Simulation summary

crystal & space group & system & functional & remark & result & lab value \\
\hline
LaCu16Zn8Ge7S31Br & No. 8 & - & B3LYP & - & volume 20.4 Å³ per atom & - \\
Mg5Zn3O8 & No. 123 & ion: H, by: interstitial, directions: 3 & r²SCAN (on a learned potential's structures, which DFT didn't relax again where its forces were small, with any size correction from that potential's own relaxations) & - & migration barrier for interstitial H in all three directions 0.56 eV & - \\
Y2AlO4I & No. 57 & - & HSE06 & - & computed band gap 5.00 eV & - \\
Yb2LuNbO6 & No. 14 & - & r2SCAN & - & shear modulus 78 GPa; Young's modulus 204 GPa & - \\
Ni19FeO20 & No. 2 & - & r²SCAN+U & - & shear modulus 103 GPa; Young's modulus 266 GPa & - \\
TbCrSi & No. 62 & - & r2SCAN & 4f moments left out & largest atomic moment 3.39 μB; magnetisation 0.00 T; size of the spin polarisation at Fermi level 0.00 %; lead of parallel spins over the best other order -187 meV per magnetic atom & - \\
Sb4B3N3 & No. 150 & - & r2SCAN & - & volume 21.2 Å³ per atom & - \\
SrBi2O2F4 & No. 139 & - & r²SCAN+rVV10 & - & density 7.40 g/cm³; energy above competing phases 22 meV/atom; cohesive energy 4.56 eV/atom & - \\
half-Heusler ZrRuTe & - & - & derived from r²SCAN, and from the RPA on the lowest face (on RPBE's orbitals, with r²SCAN's relaxation) & - & Griffith toughness by the RPA 0.75 MPa √m & - \\
LiAgRe2O8 & No. 82 & - & DD-r²SCANH with spin-orbit coupling & - & excess of the least direct gap over the band gap by DD-r2SCANH 0.04 eV & - \\
Y5RhSn4 & Cmcm & (115) surface & r2SCAN & - & work function 3.84 eV & - \\
CaCoSi2 & Cmcm & (010) surface, no spin & r2SCAN & - & surface energy 1.15 J/m² & - \\
Hg5Cd5Te2S8 & No. 26 & - & r²SCAN+rVV10 & - & computed band gap 0.29 eV & - \\
Sr3MgCdSb2Te2 & No. 160 & - & r²SCAN+rVV10 & - & density 5.00 g/cm³; energy above competing phases 0 meV/atom; cohesive energy 3.52 eV/atom & - \\
TaW2Mo2(103) surface & No. 129 & - & r2SCAN & - & surface energy 3.63 J/m² & - \\
ZnCN2 & I-42d & - & HSE06 & - & computed least direct gap 5.34 eV & - \\
Ni5Zn3Ga2 & No. 12 & - & r2SCAN & - & shear modulus 38 GPa; Young's modulus 106 GPa & - \\
Lu2Mg7Sn & No. 123 & - & r2SCAN & - & volume 23.7 Å³ per atom & - \\
KTh2N3 & P-3m1 & - & r2SCAN & - & volume 19.1 Å³ per atom & - \\
silica & No. 166 & - & r2SCAN & - & electronic permittivity by r2SCAN 2.11 & SiO2 (amorphous): electronic permittivity = 2.15 (high-frequency dielectric constant) \\
BaNiO2 & No. 63 & - & r²SCAN+U & - & density 6.03 g/cm³; energy above competing phases 22 meV/atom & - \\
Sr3Ru8O16 & No. 2 & - & r2SCAN & - & formation energy -1.48 eV per atom & - \\
Y(SeH)Se & No. 31 & - & r2SCAN & - & magnetic moment 0.00 μB per atom & - \\
Tl2ZnO2(101) surface & No. 72 & - & r2SCAN & perhaps lowered by a distortion & surface energy 0.11 J/m² & - \\